First-principles data

As measured, Zr3Au (Pm-3n) has a band gap of 0 eV (a metal, no gap). MS2 gives intermetallic Zr<sub>3</sub>Au (P4/mmm) a theoretical band gap of 0.00 eV.
DSH gives AlAsInP (R3m) (+1% biaxial strain in the (0001) plane) a theoretical band gap of 2.01 eV.